Calculated properties

Crystal	Space group	Theory	Mean Np Bader volume [Å³]	Mean Sb Bader volume [Å³]
Np2Sb	P63/mmc, no. 194	r2SCAN	19.6	26.8